the gas-phase dissociative electron attachment e⁻ + GaMe2(nPr) → GaMe2⁻ + nPr was studied in B2GP-PLYP-D3(BJ)//ωB97X-D3(BJ) (remark: not checked against measurements), where its E_th (thermochemical, 0 K) equals 2.10 eV.